Simulation summary

When Ge on Al's site next to Sc on Al's site in wurtzite AlN (P63mc) (charge -1, atom: Ge with 3 N at 1.99 Å, part of the defect) is calculated with r2SCAN, the ground-state q_Bader(Ge) is 1.00 e. We ran r2SCAN on HSE06 geometries on vanadium (V, which isn't a vacancy) on Si's site next to a vacancy of C in 4H-SiC (P63mc) (4H polytype, charge -2, spin 1/2, on the hexagonal site of C and the quasi-cubic site of Si, about Cs symmetry) and found that its summed spin population Σρ(C) is 0.00 electrons, its summed spin population Σρ(Si) is -0.11 electrons and its summed spin population Σρ(V) is 1.11 electrons. When Au replacing Ga in monoclinic Ga₂O₃ (at the Ga site with 6 O neighbors (average distance 2.00 Å), spin moment 1 μB in the +1 charge state and 0 μB in the 0 charge state) is calculated with HSE06 (remark: the host also self-traps holes; such values missed their lab check), the spectral width of the emission at T = 0 K (h⁺ capture, initial q = 0) is 0.50 eV. When a complex of Hf replacing Si and a vacant N site in β-Si₃N₄ (charge -3, on the N site with 3 Si at 1.73 to 1.74 Å, atom: Si with 3 N at 1.82 to 1.84 Å, 1.6 Å from the defect) is calculated with r2SCAN ΔSCF (remark: such values missed their lab check; the frozen core may make Si's shifts 10 to 20% too large), the EB(Si 2p) − EB(Si 2p, perfect crystal) is -3.45 eV, the initial-state component of the silicon 2p XPS chemical shift, referenced to the defect-free host is -2.86 eV and the final-state term of the Si 2p CLS (referenced to the defect-free bulk) is -0.59 eV.